Computed values

Crystal & Space group & System & Method & Remark & Result \\
\hline
Ta$_{12}$W & R$\bar{3}$m & - & DFT-r2SCAN & - & perceptual lightness L* 82; CIELAB a* 1; colour coordinate b* 4; CIE 1976 a,b chroma 4 \\
Ti2TaRh3 & P2/m & - & DFT-r2SCAN & - & average QTAIM charge of Ti 1.44 e; average QTAIM charge of Ta 1.01 e; average QTAIM charge of Rh -1.30 e \\
CuF$_4$Fr & P4/mbm & - & DFT-HSE06 & - & computed smallest direct gap 3.81 eV; computed SOC-corrected band gap 3.52 eV; computed E$_g$^dir (with SOC) 3.67 eV \\
C$_{10}$H$_{13}$ClN$_4$O$_5$S$_2$ & P$\bar{1}$ & - & r²SCAN+rVV10 & - & hole effective mass at 16° from [1$\bar{1}$0] 13 m0; hole effective mass at 8° from [111] 43 m0 \\
Ga$_2$K$_3$Sb$_2$ & Immm & - & r²SCAN+rVV10 & - & Ga-site V$_{zz}$ 7.72 ×10²¹ V/m²; η$_Q$(Ga) 0.78; absolute value of eQV_zz/h at the gallium nucleus 31.9 MHz; highest ν$_{NQR}$(Ga) 17.5 MHz; Sb-site V$_{zz}$ 15.4 ×10²¹ V/m²; η$_Q$(Sb) 0.51 \\
Ca$_3$EuI$_2$N$_2$ & P3m1 & - & DFT-r2SCAN & - & separation of the two highest valence bands in the VBM spin channel 0.00 eV; ΔE to VB top of opposite spin 1.98 eV \\
AmBa$_2$CuO$_6$ & I4/mmm & - & DFT-r2SCAN & - & in-plane (ab) electron effective mass 5.3 m0 \\
MgRu$_5$Zr$_4$ & P4/mmm & - & DFT-r2SCAN & metallic, and in good metals electrons carry most of the heat & B/G ratio 2.06; v$_l$ 5.67 km/s; v$_t$ 3.08 km/s; v$_m$ 3.43 km/s; Debye temperature 398 K; amorphous limit of the lattice thermal conductivity 1.0 W/(m K) \\
Ce$_2$CoIn$_8$ & P4/mmm & - & DFT-r2SCAN & - & total magnetic moment per atom 0.0 μ_B/atom \\
AlH$_5$C$_6$OCl$_2$ & P$\bar{1}$ & - & r²SCAN+rVV10 & - & Al-site V$_{zz}$ 2.73 ×10²¹ V/m²; η$_Q$(Al) 0.32; absolute value of eQV_zz/h at the aluminum nucleus 9.69 MHz; highest ν$_{NQR}$(Al) 2.85 MHz; O-site V$_{zz}$ 13.0 ×10²¹ V/m²; η$_Q$(O) 0.56 \\
Au$_3$Pd$_3$Te$_8$ & R$\bar{3}$m & - & r²SCAN+rVV10 & - & density of states at the Fermi level with spin-orbit coupling 0.61 per eV per atom \\
TlCuPaS3 & Cmcm & - & DFT-r2SCAN & - & average QTAIM charge of Tl 0.68 e; average QTAIM charge of Cu 0.44 e; average QTAIM charge of Pa 2.19 e; average QTAIM charge of S -1.10 e \\
AuLa$_2$Rh$_3$Sb$_4$ & P$\bar{4}$m2 & - & DFT-r2SCAN & - & imaginary part of the dielectric constant due to interband transitions at 0.5 eV 46; imaginary part of the dielectric constant due to interband transitions at 0.75 eV 27; imaginary part of the dielectric constant due to interband transitions at 1 eV 25; imaginary part of the dielectric constant due to interband transitions at 1.25 eV 20; imaginary part of the dielectric constant due to interband transitions at 1.5 eV 16; imaginary part of the dielectric constant due to interband transitions at 2 eV 13 \\
Zr2Pt2InBi & I-42d & - & DFT-HSE06 & - & computed smallest direct gap 1.17 eV; computed SOC-corrected band gap 1.04 eV; computed E$_g$^dir (with SOC) 1.04 eV \\
GeSiV & P3$_2$12 & - & DFT-r2SCAN & - & 3p orbital population per Si atom (occupied states) 2.7; centre of gravity of the occupied Si 3p states with respect to the Fermi energy -4.59 eV \\
EuIBr & Pnma & - & r²SCAN+rVV10 & - & total magnetic moment per atom 2.3 μ_B/atom \\
K$_4$Mg$_2$PbSn & Amm2 & tin-119 Mössbauer spectra & DFT-r2SCAN & - & isomer shift (IS) at the Sn site relative to CaSnO$_3$ or SnO$_2$ 2.07 mm/s; QS(Sn) -0.20 mm/s; Sn-site V$_{zz}$ 2.24 ×10²¹ V/m²; η$_Q$(Sn) 0.64 \\
Fr$_2$PbPoSe & P2$_1$/m & - & r²SCAN+rVV10 & - & average volume per atom 51 Å³ per atom \\
Au$_2$P$_4$Sr$_3$ & C2/m & - & DFT-r2SCAN & - & NN P–P separation 2.32 Å; distance between the nearest gold and phosphorus atoms 2.45 Å; distance between the nearest strontium and phosphorus atoms 3.03 Å \\
NaH2As3O9 & P-1 & - & DFT-r2SCAN & - & elastic constant C$_{44}$ 14.2 GPa; elastic constant C$_{55}$ 37.5 GPa; elastic constant C$_{66}$ 30.5 GPa; elastic constant C$_{14}$ 0.9 GPa; elastic constant C$_{15}$ -15.2 GPa; elastic constant C$_{16}$ 10.2 GPa \\
Ac4Si2Cl3 & P-3m1 & - & r²SCAN+rVV10 & - & ΔE$_f$ -1.7 eV/atom \\
F$_4$InSb & P2$_1$/c & - & r²SCAN+rVV10 & - & in-plane electron effective mass 0.87 m0; DOS effective mass m$_d$* of the conduction band 1.6 m0; N$_c$ at 300 K 5.2e+19 per cm³; energy of the next conduction band above the lowest one 0.12 eV; valence-band hole effective mass 3.8 m0; hole effective mass parallel to the layers 3.5 m0 \\
BiCrO$_3$ & Pnma & - & r²SCAN+U & - & bulk modulus B 191 GPa \\
F$_8$K$_2$NaTh & Pmmm & - & r²SCAN shifted to the HSE06 gap & - & n (E ∥ a, λ = 589 nm) 1.42; refractive index along the b axis at 589 nm 1.55; refractive index along the c axis at 589 nm 1.43 \\
Ti3Ru2Sn3 & P-62m & - & DFT-r2SCAN & - & plasma energy ħω_p 2.82 eV; root-mean-square Fermi velocity 3.87 ×10⁵ m/s; resistivity–mean free path product (ρλ) 26.2 ×10⁻¹⁶ Ω m²; lowest free-carrier plasma energy 2.48 eV; highest plasma frequency ω$_p$ in any direction 2.97 eV; ρλ product along the best axis 23.6 ×10⁻¹⁶ Ω m² \\
P$_7$Rh$_{12}$Y$_2$ & P$\bar{3}$ & - & DFT-r2SCAN & - & average interband ε₂ between 800 and 2500 nm 27 \\
Ca$_3$Ge$_3$Ni & C2/m & - & DFT-r2SCAN & metallic, and in good metals electrons carry most of the heat & B/G ratio 1.53; v$_l$ 5.09 km/s; v$_t$ 3.01 km/s; v$_m$ 3.33 km/s; Debye temperature 356 K; amorphous limit of the lattice thermal conductivity 0.79 W/(m K) \\
C$_{12}$H$_{14}$N$_2$NiO$_8$ & P$\bar{1}$ & - & r²SCAN+rVV10 & - & DOS effective mass m$_d$* of the conduction band 3.5 m0; N$_c$ at 300 K 1.7e+20 per cm³; splitting between the lowest CB and the next like-spin CB 0.14 eV; separation between E$_c$↑ and E$_c$↓ 0.02 eV; valence-band hole effective mass 18 m0; m$_{dh}$* 9.1 m0 \\
C$_3$ClO$_3$Tc & I$\bar{4}$3m & - & r²SCAN+rVV10 & - & elastic constant C$_{11}$ 21.2 GPa; elastic constant C$_{12}$ 11.3 GPa; elastic constant C$_{44}$ 11.3 GPa \\
BrF$_6$GeTl & P1 & - & r²SCAN shifted to the HSE06 gap & - & zero-frequency electronic refractive index 1.85; high-frequency dielectric constant 3.43; index of refraction n for 589 nm light 1.99; optical anisotropy Δn in the long-wavelength limit 0.481; birefringence at a wavelength of 589 nm 0.636; threshold energy for direct absorption of 1 per micrometer 2.39 eV \\
Sr3Ga2Sn2 & Immm & - & DFT-r2SCAN & - & ΔE$_f$ -0.7 eV/atom \\
CuHf$_5$Pb$_3$ & P6$_3$/mcm & - & DFT-r2SCAN & - & mean Hf Bader volume 16.9 Å3; mean Cu Bader volume 18.6 Å3; mean Pb Bader volume 29.1 Å3 \\